Simulation summary

PBEsol + non-self-consistent spin-orbit coupling on rescaled r2SCAN geometries predicts that a suspended (11-20)-oriented film, 0.32 nm in thickness, of Pd2Si (palladium silicide) (P-62m) (asymmetric slab of 5 atomic layers, Pd-terminated top surface cut 0.44 Å above the next Pd plane, T = 300 K, transport along [1-100]) (remark: not checked against measurements) has a ballistic conductance normalised to width of 1.93 G₀/nm, a ballistic conductance per unit cross-sectional area of 0.466 ×10¹⁵ S/m², a conductance per unit cross section relative to bulk in the ballistic limit of 1.36 and a conductivity normalised by its bulk value at the same constant τ of 0.722.

DFT (r2SCAN) gives a suspended (111)-oriented film, 1.76 nm in thickness, of Rh (rhodium) (Fm-3m) (slab of 8 atomic layers, ordered N adlayer (8 atoms/nm²) on the top surface, 300 K, transport along [10-1]) (remark: not checked against measurements; magnetic here, unlike the bulk, perhaps spuriously; functionals differ widely on its moments; the adsorbed layer is unstable against desorbing as molecules) a ballistic-limit G/W (chemical potential shift Δμ = -0.2 eV) of 35.6 G₀/nm, a ballistic-limit G/W (chemical potential shift Δμ = -0.1 eV) of 36.1 G₀/nm, a ballistic-limit G/W (chemical potential shift Δμ = +0.1 eV) of 33.6 G₀/nm and a ballistic-limit G/W (chemical potential shift Δμ = +0.2 eV) of 32.7 G₀/nm.

DFT (r2SCAN) predicts that a suspended (100)-oriented film, 1.94 nm in thickness, of RhAl (rhodium aluminide) (Pm-3m) (13-atomic-layer slab, Al termination on both surfaces, 300 K, current ∥ [011]) (remark: not checked against measurements; magnetic here, unlike the bulk, perhaps spuriously) has a ballistic conductance normalised to width of 13.1 G₀/nm, a ballistic conductance per unit cross-sectional area of 0.523 ×10¹⁵ S/m², a conductance per unit cross section relative to bulk in the ballistic limit of 1.27, a conductivity normalised by its bulk value at the same constant τ of 1.02 and a majority-spin fraction of the ballistic conductance of 66 %.

RPBE on rescaled r2SCAN geometries predicts that a free-standing 1.84 nm thick (110) film of CuAl2 (I4/mcm) (17 atomic layers, both faces Al-terminated and cut 1.35 Å above the next Al layer, 300 K, current along [001]) (remark: not checked against measurements) has a ballistic conductance normalised to width of 21.0 G₀/nm, a ballistic conductance per unit cross-sectional area of 0.866 ×10¹⁵ S/m², a conductance per unit cross section relative to bulk in the ballistic limit of 0.767 and a conductivity normalised by its bulk value at the same constant τ of 0.570.

DFT (r2SCAN) gives a suspended (110)-oriented film, 0.69 nm in thickness, of AlPt (P213) (conduction along [001] at 300 K, slab of 12 atomic layers cleaved to leave Al 0.65 Å above the underlying Al/Pt plane on each face) (remark: not checked against measurements) a ballistic conductance normalised to width of 5.10 G₀/nm, a ballistic conductance per unit cross-sectional area of 0.573 ×10¹⁵ S/m², a conductance per unit cross section relative to bulk in the ballistic limit of 2.84 and a conductivity normalised by its bulk value at the same constant τ of 2.05.

PBEsol on rescaled r2SCAN geometries predicts that a suspended (100)-oriented film, 1.35 nm in thickness, of Ir (iridium) (Fm-3m) (thickness 7 ML, temperature 300 K, current direction [001]) (remark: not checked against measurements) has a ballistic-limit G/W (chemical potential shift Δμ = -0.2 eV) of 31.6 G₀/nm, a ballistic-limit G/W (chemical potential shift Δμ = -0.1 eV) of 31.2 G₀/nm, a ballistic-limit G/W (chemical potential shift Δμ = +0.1 eV) of 30.9 G₀/nm and a ballistic-limit G/W (chemical potential shift Δμ = +0.2 eV) of 31.9 G₀/nm.

RPBE on rescaled PBEsol geometries gives a suspended (111)-oriented film, 1 nm in thickness, of Co (cobalt) (Fm-3m) (thickness 5 ML, temperature 300 K, current direction [10-1]) (remark: not checked against measurements; a lower magnetic state may have been missed) a ballistic conductance normalised to width of 16.9 G₀/nm, a ballistic conductance per unit cross-sectional area of 1.28 ×10¹⁵ S/m², a conductance per unit cross section relative to bulk in the ballistic limit of 0.802, a conductivity normalised by its bulk value at the same constant τ of 0.804 and a majority-spin fraction of the ballistic conductance of 42 %.

PBEsol on rescaled r2SCAN geometries predicts that a suspended (111)-oriented film, 1.24 nm in thickness, of NiSi2 (nickel disilicide) (Fm-3m) (12 atomic layers, Si termination top and bottom, bulk-truncated d_12(Si–Ni) = 0.78 Å, ordered O adatoms (8 nm⁻²) on the top face only, 300 K, I ∥ [10-1]) (remark: not checked against measurements) has a ballistic conductance normalised to width of 7.02 G₀/nm, a ballistic conductance per unit cross-sectional area of 0.437 ×10¹⁵ S/m², a conductance per unit cross section relative to bulk in the ballistic limit of 0.748, a conductivity normalised by its bulk value at the same constant τ of 0.525 and a fraction of the adsorbate-free film's ballistic conductance along the same lattice direction of 0.837.

PBEsol on rescaled r2SCAN geometries predicts that a suspended (001)-oriented film, 1.93 nm in thickness, of Al3Ti (titanium trialuminide) (I4/mmm) (D022 structure, 9 atomic layers, both faces Al-terminated, 300 K, current along [110]) (remark: not checked against measurements) has a ballistic-limit G/W (chemical potential shift Δμ = -0.2 eV) of 9.51 G₀/nm, a ballistic-limit G/W (chemical potential shift Δμ = -0.1 eV) of 8.86 G₀/nm, a ballistic-limit G/W (chemical potential shift Δμ = +0.1 eV) of 8.18 G₀/nm and a ballistic-limit G/W (chemical potential shift Δμ = +0.2 eV) of 8.79 G₀/nm.

DFT (r2SCAN) predicts that a suspended (0001)-oriented film, 0.43 nm in thickness, of Os (osmium) (P63/mmc) (thickness 2 ML, temperature 300 K, current direction [1-100]) (remark: not checked against measurements) has a ballistic conductance normalised to width of 9.24 G₀/nm, a ballistic conductance per unit cross-sectional area of 1.66 ×10¹⁵ S/m², a conductance per unit cross section relative to bulk in the ballistic limit of 1.47 and a conductivity normalised by its bulk value at the same constant τ of 1.08.

PBEsol on rescaled r2SCAN geometries gives a suspended (111)-oriented film, 0.69 nm in thickness, of Al (aluminum) (Fm-3m) (slab of 3 atomic layers, ordered F adlayer (7.3 atoms/nm²) on the top surface, 300 K, transport along [10-1]) (remark: not checked against measurements; partly reconstructed from the ideal cut) a ballistic-limit G/W (chemical potential shift Δμ = -0.2 eV) of 13.1 G₀/nm, a ballistic-limit G/W (chemical potential shift Δμ = -0.1 eV) of 13.5 G₀/nm, a ballistic-limit G/W (chemical potential shift Δμ = +0.1 eV) of 14.0 G₀/nm and a ballistic-limit G/W (chemical potential shift Δμ = +0.2 eV) of 14.3 G₀/nm.

PBEsol + non-self-consistent spin-orbit coupling on rescaled r2SCAN geometries gives a free-standing 1.11 nm thick (100) film of W (Im-3m) (7 atomic layers, 300 K, current along [011]) (remark: not checked against measurements; the relaxation wasn't fully converged; functionals differ widely on its moments) a ballistic-limit G/W (chemical potential shift Δμ = -0.2 eV) of 7.18 G₀/nm, a ballistic-limit G/W (chemical potential shift Δμ = -0.1 eV) of 8.62 G₀/nm, a ballistic-limit G/W (chemical potential shift Δμ = +0.1 eV) of 8.56 G₀/nm and a ballistic-limit G/W (chemical potential shift Δμ = +0.2 eV) of 9.94 G₀/nm.

RPBE on rescaled r2SCAN geometries predicts that a free-standing 1.11 nm thick (0001) film of MoP (P-6m2) (7 atomic layers, both faces Mo-terminated, with 5.5 F atoms/nm² adsorbed in an ordered layer on the top face, 300 K, current along [11-20]) (remark: not checked against measurements; functionals differ widely on its moments) has a ballistic conductance normalised to width of 7.92 G₀/nm, a ballistic conductance per unit cross-sectional area of 0.548 ×10¹⁵ S/m², a conductance per unit cross section relative to bulk in the ballistic limit of 0.907, a conductivity normalised by its bulk value at the same constant τ of 0.371 and a fraction of the adsorbate-free film's ballistic conductance along the same lattice direction of 0.858.

RPBE on rescaled r2SCAN geometries gives a suspended (010)-oriented film, 0.67 nm in thickness, of NiSi (nickel monosilicide) (Pnma) (slab of 4 atomic layers, ordered F adlayer (3.5 atoms/nm²) on the top surface, 300 K, transport along [001]) (remark: not checked against measurements) a ballistic conductance normalised to width of 3.00 G₀/nm, a ballistic conductance per unit cross-sectional area of 0.343 ×10¹⁵ S/m², a conductance per unit cross section relative to bulk in the ballistic limit of 0.699, a conductivity normalised by its bulk value at the same constant τ of 0.346 and a fraction of the adsorbate-free film's ballistic conductance along the same lattice direction of 0.751.

PBEsol + non-self-consistent spin-orbit coupling on rescaled r2SCAN geometries predicts that a suspended (111)-oriented film, 3.01 nm in thickness, of RuAl (ruthenium aluminide) (Pm-3m) (35-atomic-layer slab, Al termination on both surfaces, 300 K, current ∥ [1-21]) (remark: not checked against measurements) has a ballistic conductance normalised to width of 33.2 G₀/nm, a ballistic conductance per unit cross-sectional area of 0.855 ×10¹⁵ S/m², a conductance per unit cross section relative to bulk in the ballistic limit of 0.638 and a conductivity normalised by its bulk value at the same constant τ of 0.406.

RPBE on rescaled r2SCAN geometries gives a suspended (0001)-oriented film, 1.07 nm in thickness, of Ru (ruthenium) (P63/mmc) (slab of 5 atomic layers, ordered N adlayer (7.9 atoms/nm²) on the top surface, 300 K, transport along [1-100]) (remark: not checked against measurements) a ballistic-limit G/W (chemical potential shift Δμ = -0.2 eV) of 17.1 G₀/nm, a ballistic-limit G/W (chemical potential shift Δμ = -0.1 eV) of 17.8 G₀/nm, a ballistic-limit G/W (chemical potential shift Δμ = +0.1 eV) of 18.4 G₀/nm and a ballistic-limit G/W (chemical potential shift Δμ = +0.2 eV) of 19.2 G₀/nm.

PBEsol + non-self-consistent spin-orbit coupling on rescaled r2SCAN geometries predicts that a suspended (100)-oriented film, 0.62 nm in thickness, of Au (gold) (Fm-3m) (thickness 3 ML, temperature 300 K, current direction [011]) (remark: not checked against measurements) has a ballistic conductance normalised to width of 7.93 G₀/nm, a ballistic conductance per unit cross-sectional area of 1.00 ×10¹⁵ S/m², a conductance per unit cross section relative to bulk in the ballistic limit of 1.09 and a conductivity normalised by its bulk value at the same constant τ of 1.08.

DFT (r2SCAN) gives a free-standing 0.66 nm thick (100) film of Nb (Im-3m) (4 atomic layers, 300 K, current along [001]) (remark: not checked against measurements; magnetic here, unlike the bulk, perhaps spuriously; functionals differ widely on its moments) a ballistic-limit G/W (chemical potential shift Δμ = -0.2 eV) of 10.2 G₀/nm, a ballistic-limit G/W (chemical potential shift Δμ = -0.1 eV) of 9.38 G₀/nm, a ballistic-limit G/W (chemical potential shift Δμ = +0.1 eV) of 8.70 G₀/nm and a ballistic-limit G/W (chemical potential shift Δμ = +0.2 eV) of 8.74 G₀/nm.

PBEsol + non-self-consistent spin-orbit coupling on rescaled r2SCAN geometries predicts that a suspended (100)-oriented film, 1.02 nm in thickness, of RuSi (ruthenium monosilicide) (Pm-3m) (7-atomic-layer slab, Si termination on both surfaces, 300 K, current ∥ [010]) (remark: not checked against measurements; functionals differ widely on its moments) has a ballistic-limit G/W (chemical potential shift Δμ = -0.2 eV) of 9.38 G₀/nm, a ballistic-limit G/W (chemical potential shift Δμ = -0.1 eV) of 11.0 G₀/nm, a ballistic-limit G/W (chemical potential shift Δμ = +0.1 eV) of 10.9 G₀/nm and a ballistic-limit G/W (chemical potential shift Δμ = +0.2 eV) of 10.4 G₀/nm.

RPBE on rescaled r2SCAN geometries gives a suspended (111)-oriented film, 1.82 nm in thickness, of Mo (molybdenum) (Im-3m) (thickness 20 ML, temperature 300 K, current direction [10-1]) (remark: not checked against measurements) a ballistic conductance normalised to width of 9.51 G₀/nm, a ballistic conductance per unit cross-sectional area of 0.402 ×10¹⁵ S/m², a conductance per unit cross section relative to bulk in the ballistic limit of 0.344 and a conductivity normalised by its bulk value at the same constant τ of 0.142.

DFT (r2SCAN) predicts that a suspended (111)-oriented film, 1.18 nm in thickness, of Al3Sc (scandium trialuminide) (Pm-3m) (slab of 5 atomic layers, ordered H adlayer (3.5 atoms/nm²) on the top surface, 300 K, transport along [10-1]) (remark: not checked against measurements) has a ballistic-limit G/W (chemical potential shift Δμ = -0.2 eV) of 5.23 G₀/nm, a ballistic-limit G/W (chemical potential shift Δμ = -0.1 eV) of 4.69 G₀/nm, a ballistic-limit G/W (chemical potential shift Δμ = +0.1 eV) of 5.50 G₀/nm and a ballistic-limit G/W (chemical potential shift Δμ = +0.2 eV) of 5.25 G₀/nm.

PBEsol + non-self-consistent spin-orbit coupling on rescaled r2SCAN geometries gives a free-standing 0.64 nm thick (110) film of IrAl (Pm-3m) (3 atomic layers, 300 K, current along [1-10]) (remark: not checked against measurements) a ballistic conductance normalised to width of 5.12 G₀/nm, a ballistic conductance per unit cross-sectional area of 0.625 ×10¹⁵ S/m², a conductance per unit cross section relative to bulk in the ballistic limit of 2.04 and a conductivity normalised by its bulk value at the same constant τ of 1.68.

DFT (r2SCAN) predicts that a free-standing 0.62 nm thick (111) film of Cu (Fm-3m) (3 atomic layers, with 9 F atoms/nm² adsorbed in an ordered layer on the top face, 300 K, current along [1-21]) (remark: not checked against measurements) has a ballistic-limit G/W (chemical potential shift Δμ = -0.2 eV) of 7.61 G₀/nm, a ballistic-limit G/W (chemical potential shift Δμ = -0.1 eV) of 7.67 G₀/nm, a ballistic-limit G/W (chemical potential shift Δμ = +0.1 eV) of 7.56 G₀/nm and a ballistic-limit G/W (chemical potential shift Δμ = +0.2 eV) of 7.46 G₀/nm.

RPBE on rescaled r2SCAN geometries gives a suspended (0001)-oriented film, 0.42 nm in thickness, of VSi2 (vanadium disilicide) (P6222) (thickness 2 ML, temperature 300 K, current direction [10-10]) (remark: not checked against measurements) a ballistic conductance normalised to width of 1.69 G₀/nm, a ballistic conductance per unit cross-sectional area of 0.306 ×10¹⁵ S/m², a conductance per unit cross section relative to bulk in the ballistic limit of 0.747, a conductivity normalised by its bulk value at the same constant τ of 1.45 and a fraction of the ballistic conductance carried by the more conductive spin channel of 50 %.

DFT (r2SCAN) predicts that a suspended (100)-oriented film, 1.11 nm in thickness, of IrSi (iridium monosilicide) (Pnma) (12-atomic-layer slab, both surfaces Si-terminated, unrelaxed spacing of 1.00 Å to the subsurface Ir layer, T = 300 K, transport along [001]) (remark: not checked against measurements) has a ballistic-limit G/W (chemical potential shift Δμ = -0.2 eV) of 6.87 G₀/nm, a ballistic-limit G/W (chemical potential shift Δμ = -0.1 eV) of 7.08 G₀/nm, a ballistic-limit G/W (chemical potential shift Δμ = +0.1 eV) of 7.72 G₀/nm and a ballistic-limit G/W (chemical potential shift Δμ = +0.2 eV) of 8.22 G₀/nm.

RPBE on rescaled r2SCAN geometries gives a suspended (110)-oriented film, 1.21 nm in thickness, of NiAl (nickel monoaluminide) (Pm-3m) (slab of 6 atomic layers, ordered F adlayer (8.6 atoms/nm²) on the top surface, 300 K, transport along [001]) (remark: not checked against measurements) a ballistic-limit G/W (chemical potential shift Δμ = -0.2 eV) of 11.8 G₀/nm, a ballistic-limit G/W (chemical potential shift Δμ = -0.1 eV) of 12.8 G₀/nm, a ballistic-limit G/W (chemical potential shift Δμ = +0.1 eV) of 14.3 G₀/nm and a ballistic-limit G/W (chemical potential shift Δμ = +0.2 eV) of 13.9 G₀/nm.

PBEsol on rescaled r2SCAN geometries predicts that a suspended (100)-oriented film, 0.88 nm in thickness, of CoSi (cobalt monosilicide) (P213) (at 300 K, transport along the better-conducting in-plane <100> axis, 16 atomic layers thick, two Co/Si surfaces each cut 0.87 Å above the adjacent Co/Si layer) (remark: not checked against measurements; functionals differ widely on its moments) has a ballistic-limit G/W (chemical potential shift Δμ = -0.2 eV) of 3.06 G₀/nm, a ballistic-limit G/W (chemical potential shift Δμ = -0.1 eV) of 3.58 G₀/nm, a ballistic-limit G/W (chemical potential shift Δμ = +0.1 eV) of 3.76 G₀/nm and a ballistic-limit G/W (chemical potential shift Δμ = +0.2 eV) of 2.64 G₀/nm.

PBEsol + non-self-consistent spin-orbit coupling on rescaled r2SCAN geometries gives a suspended (112)-oriented film, 1.8 nm in thickness, of TaAs (tantalum arsenide) (I41md) ([1-10] transport at 300 K, 16 atomic planes, top and bottom surfaces differ, upper one terminated by Ta) (remark: not checked against measurements; functionals differ widely on its moments; run without spin, though it may be magnetic) a ballistic conductance normalised to width of 3.29 G₀/nm, a ballistic conductance per unit cross-sectional area of 0.143 ×10¹⁵ S/m², a conductance per unit cross section relative to bulk in the ballistic limit of 3.99 and a conductivity normalised by its bulk value at the same constant τ of 1.52.

RPBE on rescaled r2SCAN geometries gives a suspended (0001)-oriented film, 0.72 nm in thickness, of TaN (tantalum nitride) (P-6m2) (5-atomic-layer slab, Ta termination on both surfaces, 300 K, current ∥ [1-100]) (remark: not checked against measurements; functionals differ widely on its moments) a ballistic conductance normalised to width of 8.15 G₀/nm, a ballistic conductance per unit cross-sectional area of 0.868 ×10¹⁵ S/m², a conductance per unit cross section relative to bulk in the ballistic limit of 21.0 and a conductivity normalised by its bulk value at the same constant τ of 18.9.

PBEsol + non-self-consistent spin-orbit coupling on rescaled r2SCAN geometries predicts that a suspended (111)-oriented film, 1.15 nm in thickness, of Ta (tantalum) (Im-3m) (thickness 12 ML, temperature 300 K, current direction [1-21]) (remark: not checked against measurements; functionals differ widely on its moments) has a ballistic-limit G/W (chemical potential shift Δμ = -0.2 eV) of 10.2 G₀/nm, a ballistic-limit G/W (chemical potential shift Δμ = -0.1 eV) of 8.58 G₀/nm, a ballistic-limit G/W (chemical potential shift Δμ = +0.1 eV) of 6.29 G₀/nm and a ballistic-limit G/W (chemical potential shift Δμ = +0.2 eV) of 7.10 G₀/nm.

PBEsol on rescaled r2SCAN geometries gives a suspended (001)-oriented film, 1.7 nm in thickness, of TiSi2 (titanium disilicide) (Fddd) (axes a, b, c in increasing length, film of 8 atomic layers with an ordered O adsorbate layer of 5.1 atoms per nm² on top, conduction along [1-10] at 300 K) (remark: not checked against measurements) a ballistic conductance normalised to width of 9.63 G₀/nm, a ballistic conductance per unit cross-sectional area of 0.439 ×10¹⁵ S/m², a conductance per unit cross section relative to bulk in the ballistic limit of 0.704, a conductivity normalised by its bulk value at the same constant τ of 0.443 and a fraction of the adsorbate-free film's ballistic conductance along the same lattice direction of 0.941.

DFT (r2SCAN) gives a suspended (111)-oriented film, 1.84 nm in thickness, of CoSi2 (cobalt disilicide) (Fm-3m) (18 atomic layers, Si termination top and bottom, bulk-truncated d_12(Si–Co) = 0.77 Å, ordered N adatoms (8.2 nm⁻²) on the top face only, 300 K, I ∥ [10-1]) (remark: not checked against measurements; the adsorbed layer is unstable against desorbing as molecules) a ballistic-limit G/W (chemical potential shift Δμ = -0.2 eV) of 16.5 G₀/nm, a ballistic-limit G/W (chemical potential shift Δμ = -0.1 eV) of 15.5 G₀/nm, a ballistic-limit G/W (chemical potential shift Δμ = +0.1 eV) of 14.8 G₀/nm and a ballistic-limit G/W (chemical potential shift Δμ = +0.2 eV) of 13.7 G₀/nm.